r2SCAN meta-GGA gives Sn₁₁Si in C2, No. 5 (remark: doubtful: two programs disagree under PBEsol) an energy of mixing from Si and Sn in the P43212 structure of 34.61 meV/atom.